First-principles data

## the aqueous cleavage of the B-O bond of BF2-OSi(OH)3 (a cluster model of borosilicate glass) by acid hydrolysis with H3O⁺, 3 further explicit waters, etchant at 1 mol/L, an alternative to the lowest path found, associative path
ωB97M-V/C-PCM//B3LYP-D4 results
remark: this method missed its lab check; probably too high, as the hydronium must stay beside the bond
ΔG‡ at 25 °C (maximum rise in G from the reactants or any prior minimum): 60.0 kJ/mol